First-principles data

At the SevenNet-l3i5 (machine-learned potential) level, cubic PtPbSi in #216 shows an elastic constant C11 of 113.9 GPa, an elastic constant C12 of 81.58 GPa and an elastic constant C44 of -414.8 GPa.
According to r²SCAN, orthorhombic IrPdGe2 in #26 has a density of states within about 0.2 eV of the Fermi level of 0.168 states/eV per atom.